DFT results

We ran r2SCAN molecular dynamics on one impact of a neutral 5 eV H atom on clean Cu(111) (incident along the normal, on a line that passes 0.71 Å from Cu at the top and 1.90 Å from Cu at the top, slab at 0 K) (remark: not checked against measurements; one trajectory, not a mean; leaves out the loss to the electrons, which may be larger) and found that its angle of emergence of the backscattered H from the normal is 26 degrees and its scattering angle θ of reflected hydrogen (from the direction of incidence) is 154 degrees.